Compound  Symmetry  System  Method  Remark  Result
inward migration of atomic boron at the (110) surface of niobium  -  B at 1.6 at./nm², from its strongest binding site on the surface to its strongest within 2.15 Å below it  r²SCAN+rVV10 on rescaled rev-vdW-DF2 geometries  not checked against measurements  overall barrier (without zero-point energy) 0.65 eV
sapphire (aluminium oxide)  -  Zn replacing Al next to Cu at an interstitial site (Zn_Al–Cu_i), charge +1, spin 1/2, about C1 symmetry, nucleus: O with 3 Al at 1.84 to 1.96 Å, 1 Cu at 2.09 Å and 1 Zn at 2.11 Å, 2.09 Å from the atom with the most spin  r²SCAN on HSE06 geometries  -  quadrupole coupling eQVzz/h of ¹⁷O 1.48 MHz; net spin on the atom (in its Voronoi cell) -0.005 electrons
cobalt disilicide  Fm-3m, No. 225  (111) cleavage through a layer of substitutional B on Si sites, CaF2-type structure, B areal density 2.05 nm⁻² or 1 per 4 in-plane primitive cells, neutral supercell, cut between layers spaced 1.53 Å, Si outermost on both faces  DFT-r2SCAN  -  traction (at a rigid opening of 0.25 Å) 27.0 GPa; traction (at a rigid opening of 0.45 Å) 31.2 GPa; traction (at a rigid opening of 0.65 Å) 28.0 GPa; traction (at a rigid opening of 0.9 Å) 21.4 GPa; traction (at a rigid opening of 1.4 Å) 10.3 GPa; traction (at a rigid opening of 2.2 Å) 3.23 GPa
the transition state of the gas-phase protolysis Ti(CH3CH(CH3)O)4 + N2H4 → Ti(CH3CH(CH3)O)3(NH2NH) + CH3CH(CH3)OH  -  singlet path  ωB97X-D3(BJ)  -  H-O distance (forming bond) 1.20 Å; H-O Mayer bond order (forming bond) 0.48
the intermediate in the aqueous cleavage of the Ge-O bond of Ge(OH)3-OSiH3 (a cluster model of SiGe's oxide) by F⁻  -  2 further explicit waters, etchant at 1 mol/L, associative path; at this point: adduct  B3LYP-D4/C-PCM  -  Ge-O distance (bond to the leaving group) 1.867 Å; Ge-F distance (new bond) 1.897 Å; angle between the new bond and the bond to the leaving group 179 degrees
amorphous Al2O3 on amorphous InGaZnO4  -  O atom (bonded to 3 Ga at 1.88 to 1.98 Å; 2.3 Å from the defect's centre; 4.1 Å into the amorphous InGaZnO4 from the interface) at N on O's site with added H (charge +5; spin moment 1 μB; 3.7 Å into the amorphous InGaZnO4 from the interface) in a stack  HSE06 ΔSCF  atoms' shifts narrowly missed their lab check; one small model of the interface; the mean of any spin-split line; includes a wider rearrangement of the stack; an unsure alignment; atoms move off their sites  core-level O 1s binding-energy shift (relative to the mean line inside the amorphous InGaZnO4 without the defect) 1.75 eV
the aqueous reaction Br2 + SiH2(GeH3)2 → GeH3Br + SiH2Br(GeH3)  -  undissociated molecules at 1 mol/L in pure water, no explicit solvent  LC-ωPBE-D3(BJ)/SMD//B3LYP-D4  checked against only a few measurements  Gibbs energy of reaction at 25 °C -255.4 kJ/mol
the aqueous cleavage of the Hf-O bond of Hf(OH)3-OZr(OH)3 (a cluster model of doped or mixed HfO2) by H2O2 (keeping its O-O bond)  -  3 further explicit waters, etchant at 1 mol/L, a path on which the metal first binds the new group  PBE0-D3(BJ)/SMD//B3LYP-D4  this method missed its lab check; includes the metal's uptake of water; the metal may hold too few waters; forms with a further bridge, which can be much lower, were left out  Gibbs energy of the fourth transition state relative to the separated reactants (Hf-O breaks and H transfer, 25 °C) -34.8 kJ/mol; Gibbs energy of the product complex relative to the separated reactants (25 °C) -56.3 kJ/mol
(-111)-oriented monoclinic HfO2 after surface hydroxylation (2.3 × 10¹⁴ terminal and 2.3 × 10¹⁴ bridging OH groups/cm²)  -  F atom (bonded to Si, and to Hf of the surface) of intact adsorbed SiF2, coverage = 0.76/nm2  PBEsol ΔSCF on r²SCAN+rVV10 geometries  its lab check passed, but had no case like this  core-level F 1s binding energy (from the vacuum level of the adsorbate-free surface, calibrated to one measured line) 691.19 eV
MFM capacitor of tetragonal (P4mm) PbZr0.5Ti0.5O3 (001) with its Ir-terminated IrAl(001) top and bottom electrodes shorted  -  17 cation planes thick, ending in PbO, ordered alloy, CsCl-type IrAl strained to fit the film, abrupt single-domain model  TASK on r²SCAN+rVV10 geometries  not checked against measurements; the electrode is strained by up to 5.7%  out-of-plane electric field in the film (negative if it opposes the polarization) 0.5 MV/cm
reaction Ru(PhEt)(chd)(g) + 35/6 O3(g) → Ru(s) + C6H6(g) + 8 CO2(g) + 9/2 H2(g) + 3/2 H2O(g)  -  PhEt: ethylbenzene, chd: 1,3-cyclohexadiene  r²SCAN+rVV10//rev-vdW-DF2  this method missed its lab check, putting depositions too far uphill  electronic reaction energy -44.80 eV; reaction free energy with each gas at 1 bar (200 °C) -50.54 eV; reaction free energy with each gas at 1 bar (300 °C) -51.61 eV; reaction free energy with each gas at 1 bar (400 °C) -52.68 eV
Si dangling bond (backed by two Si and one O) with added O near the interface of Al2O3 on Si(001)  -  distance from interface 2 0.6 Å, within Si, underside (001) face adjoining Al2O3  DFT-r2SCAN  one site in one model; the site was built around H, so may be tight; a lower structure may be missing; the passivant also bonds to other atoms; not checked against measurements  passivation reaction energy (negative if exothermic) exchanging atoms with O2 molecules (Fermi level at mid-gap of Si) -4.93 eV; passivation reaction energy (negative if exothermic) from H2O, releasing H2 (Fermi level at mid-gap of Si) -2.44 eV
polar orthorhombic (Pca21) ZrO2 with N on 3.12% of the anion sites and compensating vacancies on 1.56% of the O sites  -  (111) film at +2% biaxial strain, Zr32O61N2 cell, lowest unconstrained path found for polarization reversal in 32 formula units  HSE06 on r²SCAN+rVV10 geometries  -  theoretical band gap (at the transition state) 4.78 eV
wurtzite AlN  P63mc  Ga on Al's site next to Mg on Al's site, charge 0, spin 1/2, about Cs symmetry, nucleus: Ga with 4 N at 1.92 to 1.96 Å, part of the defect, 1.96 Å from the atom with the most spin  DFT-HSE06  the isotropic part lacks core polarization  isotropic ⁶⁹Ga hyperfine coupling a -95.6 MHz; axial ⁶⁹Ga hyperfine coupling b (A∥ = a + 2b) 2.31 MHz
amorphous oxide with a metal composition of In:Ga:Zn = 4:1:1  -  O atom (bonded to 3 In; 3.05 Å from the defect) at an O vacancy (charge 0; the missing O was bonded to 3 In; nearest metals In at 1.7 Å, In at 2.1 Å, In at 2.5 Å, In at 3.1 Å and In at 3.1 Å)  DFT-r2SCAN  such values missed their lab check; a learned potential made the glass; it may ionize in a larger cell  quadrupole coupling C_Q of ¹⁷O 4.54 MHz; field-gradient asymmetry η 0.28
amorphous In-Ga-Zn oxide (In:Ga:Zn = 1:3:6)  -  O atom (bonded to 1 In, 2 Ga and 1 Zn; 3.68 Å from the defect) at an O vacancy holding one H (charge +1; as H on metal; the missing O was bonded to 3 In and 1 Zn; nearest metals In at 2.2 Å, In at 2.5 Å, Zn at 2.5 Å, In at 2.5 Å and In at 3.0 Å)  LAK on r²SCAN geometries  such values missed their lab check; a learned potential made the glass; the sign means little, as η is near 1  quadrupole coupling C_Q of ¹⁷O 1.71 MHz